Calculations on CaTi2SnO6 (Amm2) with r2SCAN yield a D_calc of 4.54 g cm⁻³ and an E_coh per atom of 6.14 eV per atom.
Calculations on Ba17MnCr12S36 (P1) with HSE06 yield a D_calc of 4.42 g cm⁻³ and an energy relative to the most stable decomposition products of 58 meV atom⁻¹.
Calculations on PrNb2Ir2 (I4/mmm) with r2SCAN yield a D_calc of 11.23 g cm⁻³, an energy relative to the most stable decomposition products of -42 meV atom⁻¹ and a total density of states (TDOS) at EF of 0.60 per eV per atom.
Calculations on LiSc3Pt4 (P4/mmm) with r²SCAN+rVV10 yield a D_calc of 11.70 g cm⁻³, an energy relative to the most stable decomposition products of 3 meV atom⁻¹, an E_coh per atom of 6.01 eV per atom and a total density of states (TDOS) at EF of 0.30 per eV per atom.